Computed values

Within r2SCAN+rVV10, Mg2Al2Te5 (P-3m1) is found to have a bulk modulus of 32 GPa.

The (10-14) surface of NaTaN2 (R-3m) was studied in r2SCAN+rVV10, where its ionization potential equals 4.27 eV.

a SbSiTe3(0001) slab (R-3) was studied in r2SCAN+D3, where its surface energy equals 0.15 J/m2.

a BeCdSn2P4(123) slab (I-4) was studied in r2SCAN+rVV10 (remark: may be polar), where its surface energy equals 1.00 J/m2.

Ti3PbO (Cmcm) was studied in revTPSS, where its density equals 7.99 g/cm³ and its states at Fermi level equals 0.83 per eV per atom.

calcite-type VBO3 (R-3c) was studied in r2SCAN+U+rVV10 (remark: without scattering by spins), where its lattice thermal conductivity along a at 300 K by the Boltzmann equation in r2SCAN+U equals 34.40 W/(m K), its lattice thermal conductivity along b at 300 K by the Boltzmann equation in r2SCAN+U equals 34.40 W/(m K), its lattice thermal conductivity along c at 300 K by the Boltzmann equation in r2SCAN+U equals 33.17 W/(m K), its mean lattice thermal conductivity with one isotope of each element at 300 K by the Boltzmann equation in r2SCAN+U equals 34.30 W/(m K) and its lattice thermal conductivity in its best direction at 300 K by the Boltzmann equation in r2SCAN+U equals 34.40 W/(m K).

Within r2SCAN, a Cd2GeS4(123) slab (I-4) is found to have a surface energy of 0.56 J/m2.

Al2O3 (Pna21) was studied in r2SCAN, where its bulk modulus equals 223 GPa. Experimentally, Al2O3 (corundum, R-3c) has a bulk modulus of 254 GPa (adiabatic).